compound  space group  case  theory  remark  calculated E_gap [eV]
Sc3Zr  -  (0001) film, about 8 Å thick  HSE12s  -  0.00
BiSbSeTe2  R-3m  2D form, 2L  HSE06+D3(BJ)  -  0.80
Ra2SH2  I4/mmm  -  HSE06  -  3.19
Y4NbN5(100) slab  I4  11.2 Å thick layer  HSE06  -  0.00
PdAu3Al  C2/m  -  HISS  -  0.00
Nb5Ni  -  slab model of the (010) surface, approximately 13 Å thick, {110} in cubic notation, with titanium replacing the outermost niobium  HISS+SOC  -  0.00
GaAl2Te3  C2/m  2D form, 1L  HSE06+D3(BJ)  -  2.39
CaAuAgIn  F-43m  (110) surface, 9.8 Å film  HSE06  -  0.00
B2CSe  I-42d  -  DD-r²SCANH  -  1.70
Mn2Ni2Co  Cm  -  PBEsol  -  0.00
Ba2AgLiTe2F2  P-4m2  -  HSE06  -  2.91
SrCaU2O8  P2/m  -  HSE06  -  3.60
Cu2FeAlO4  P-3m1  (10-10) surface, 12.2 Å film  r2SCAN  -  0.17
TiNiSb  F-43m  (110) surface, 12.5 Å film  v2-sregTM  -  0.00
Cs2PtH4(100) slab  P42/mnm  9.1 Å thick layer  PBEsol  -  3.04
Ir4Co  I4/m  -  HSE12s  -  0.00
Ba2GeO2Te2(010) slab  P21/m  12.8 Å thick layer  HSE06  -  2.15
In8GaSi  P1  -  HSE06  -  0.00
Zr2O  -  slab model of the (010) surface, ~8 Å thick, outermost Zr replaced by Sn  HISS  -  0.00
Co2Pd6Ni(100) slab  Fmmm  5.7 Å thick layer  HSE06  -  0.00
NiSnSb  Pmn21  (100) surface, 10.3 Å film  r²SCAN+rVV10  -  0.00
CeSn(10-10) slab  P63/mmc  11.3 Å thick layer  PBEsol  -  0.00
ordered Rb0.25K0.75GaH  Pm  -  HSE06  -  0.00
ordered AlAs0.6Sb0.4(010) slab  Cm  6.2 Å thick layer  MS0  -  0.48
Pb2Cd2Sn4TeS7  Cm  -  HSE06  -  0.00
L12 Pt3Al(311) slab  -  4.7 Å thick layer  HSE06  -  0.00
La3ZnIn2(10-10) slab  P-3m1  14.1 Å thick layer  r2SCAN  -  0.00
GeSi3C3Sn  Amm2  -  HISS  -  0.00
FeCo2B  -  slab model of the (010) surface, ~10 Å thick, outermost Co replaced by Ni  PBEsol  -  0.00
PtIn2  -  slab model of the (101) surface, ~11 Å thick, outermost In replaced by Ga  rev-vdW-DF2  -  0.00
VCrFe10Pd4  Cmmm  -  vdW-DF2  doubtful  0.00
YSc2InN4  Imma  (110) surface, 11.5 Å film  HSE06  -  2.28